Calculated properties

When a LiIrGa2(110) slab (Fm-3m) (film thickness 8.5 Å) is calculated with DFT-PBEsol, the mean density of states in a window of roughly ±0.2 eV centred on EF is 0.404 states/eV per atom.